First-principles data

Formula	Space group	Method	Rigidity modulus [GPa]	E [GPa]
rhombohedral Li₂MgSe₂	No. 160	r2SCAN+rVV10	18	48
monoclinic Ti₇Pd₉Sb₉	No. 5	r2SCAN meta-GGA	39	105
ScTi3N4	Pm-3m	r2SCAN meta-GGA	194	471
rhombohedral Sc₇O₂N₅	No. 166	r2SCAN meta-GGA	152	365